compound  space group  case  theory  net magnetic moment μ [Bohr magnetons per atom]
monoclinic Ni₃FeP₂  C2/c  (001) face, 10.3 Å film  PBEsol  0.1